[a mean-field microkinetic model on rev-vdW-DF2 (worse than guessing on published processes)] thermal ALD of Ir on Ir(111) from Ir(hfac)(CO)2, then chd, doses: 10 Pa for 2 s then 100 Pa for 10 s, with 5 s purges, chd: 1,3-cyclohexadiene, hfac: hexafluoroacetylacetonate (remark: this model missed its lab check; the model has no sink for the precursor's carbon, so any that stays limits growth; no growth of Ir, with solid C favoured; that may be false, as this functional puts deposition too far uphill): net growth per cycle (GPC) of Ir at 100 °C = 0.053 atoms/nm², net growth per cycle (GPC) of Ir at 200 °C = 0.0056 atoms/nm², net growth per cycle (GPC) of Ir at 300 °C = 0.00 atoms/nm², net growth per cycle (GPC) of Ir at 400 °C = 0.00 atoms/nm²